interstitial B at the Σ5 (310)[001] symmetric tilt grain boundary in CsCl-type NiAl, one solute atom per 0.78 nm²; DFT-PBEsol (remark: not checked against measurements); lowest segregation energy relative to an interstitial site in bulk NiAl (negative = favored) -3.53 eV